DFT results

crystal; symmetry; functional; remark; calculated electronic band gap [eV]; expt.
CsBePaS₄; P2₁/m; DFT-HSE06; -; 2.03; -
YCuSnS₃; Cmcm; DFT-HSE06; -; 2.04; -
IrInSn; F4̄3m; DFT-HSE06; -; 0.00; -
ZrTiTe; Pnma; DFT-r2SCAN; -; 0.00; -
La₂Cu₄ZnSn; P3̄m1; DFT-r2SCAN; -; 0.00; -
YAgCl₄; P2/m; DFT-HSE06; -; 4.04; -
ordered Ba₀.₇₅Sr₀.₂₅Po; Cmmm; DFT-HSE06; -; 2.07; -
PuNi3-type GdCo₃; -; DFT-HSE06; -; 0.00; -
Rb₃Gd(PO₄)₂; P3̄m1; DFT-r2SCAN; -; 4.60; -
ordered CsSr₀.₅Ca₀.₅F₃; P4/mmm; DFT-HSE06; -; 8.67; -
K₃InU₃S₈; R3̄m; DFT-HSE06; -; 0.00; -
Na3InSb2; P21/c; DFT-HSE06; -; 0.88; -
Sc₂VMoO₆; R3; DFT-HSE06; -; 2.59; -
Rb₂ZnBiH; P2₁/m; r2SCAN+rVV10; -; 1.38; -
Cs2KPmCl6; P21/c; DFT-HSE06; 4f levels left out; 6.61; -
NaCe4N5; C2/m; DFT-r2SCAN; -; 0.00; -
germanium dioxide (GeO₂); P6₃22; DFT-HSE06; -; 5.36; GeO2 (rutile, P42/mnm): band gap = 4.68 eV
PrMo₂SbO₉; C2/c; DFT-HSE06; 4f levels left out; 4.30; -
C10H16Br2N2Ni; P-1; DFT-HSE06; -; 3.84; -
YZr₃N₄; Pm3̄m; DFT-r2SCAN; -; 0.00; -
CsRbMoSe₄; P2₁/m; DFT-HSE06; -; 1.88; -
Au₁₃Si₂; P1̄; DFT-r2SCAN; -; 0.00; -
CaGeSiO₅; C2/c; DFT-HSE06; -; 5.73; -
Cs₂Cu₂PdBr₆; C2/m; DFT-HSE06; -; 1.64; -